DFT results

Hf2SSeTe2 in Cm, monoclinic, atomically thin sheet, 2 layers | rev-vdW-DF2 (remark: doubtful) | work function: 4.94 eV
In2CuIrSn2 in R-3m, (11-20) surface, 9.0 Å film | PBE | work function: 4.31 eV